Simulation summary

Crystal & Symmetry & System & Functional & Remark & Formation energy [eV per atom] & experimental value \\
\hline
tetragonal HfZr₃Mo₄N₄ & No. 107 & - & MACE-MPA-0 (machine-learned potential) & - & -1.15 & - \\
trigonal Ga₄N₃P & No. 156 & - & LDA & - & -0.51 & - \\
monoclinic BaSr₃Ag₄Sb₄ & No. 12 & - & PET-OMat-S (machine-learned potential) & - & -0.74 & - \\
Pb5S3Te2 & I-4m2 & - & r2SCAN & - & -0.39 & - \\
trigonal CsSbTeO₆ & No. 149 & - & PBEsol & - & -1.43 & - \\
orthorhombic BaCa₃S₄ & No. 65 & - & r2SCAN & - & -2.41 & - \\
tetragonal Ba₂AlO₃Cl & No. 129 & - & MACE-MPA-0 (machine-learned potential) & - & -2.83 & - \\
rhombohedral Ba₂SrB₂O₆ & No. 166 & - & rSCAN & doubtful: it includes the strain energy of another functional's geometry & -3.03 & - \\
tetragonal In₂Ga₃As₅ & No. 119 & - & PET-MAD-S 1.6+D3(BJ) (machine-learned potential) & - & -0.39 & - \\
tetragonal BaSrF₄ & No. 123 & m/n superlattice, m = 1, n = 1 & r2SCAN & - & -4.22 & - \\
cubic BaSrSi & No. 216 & - & PBEsol & - & -0.32 & - \\
orthorhombic SnSiC & No. 44 & - & rMS-RPBEl & - & 0.62 & - \\
tetragonal SiSe₂ & No. 140 & - & rev-vdW-DF2 & - & -0.35 & SiSe2 (phase not stated): formation enthalpy -177.6 kJ/mol (single crystal, 298.15 K, fluorine combustion calorimetry) \\
tetragonal MgPt₂Ga & No. 139 & - & SCAN+rVV10 & - & -0.90 & - \\
orthorhombic TiNbFe & No. 74 & - & LAK & doubtful: it includes the strain energy of another functional's geometry & 0.29 & - \\
hexagonal NaBC & No. 194 & - & vdW-DF3-opt1 & - & -0.10 & - \\
rhombohedral CdAlSbTe & No. 160 & - & PBEsol & - & -0.24 & - \\
trigonal WSi₂C₃ & No. 156 & - & r2SCAN & - & 0.06 & - \\
Li2Sn2Se3 & C2/m & - & PET-OMAD-S (machine-learned potential) & - & -0.75 & - \\
Li2Ga2Se3S & C2 & - & WC & - & -0.92 & - \\
tetragonal CuGa₂PSe₂ & No. 119 & - & optB86b-vdW & doubtful: it includes the strain energy of another functional's geometry & -0.43 & - \\
monoclinic Sc₂Se₃ & No. 11 & - & LAK & - & -1.84 & - \\
D022 TiAl₃ & - & - & PBEsol & - & -0.41 & formation enthalpy -146.4 kJ/mol (DO22, 298 K) \\
monoclinic TaInSeCl₄ & No. 5 & - & PBEsol & - & -1.08 & - \\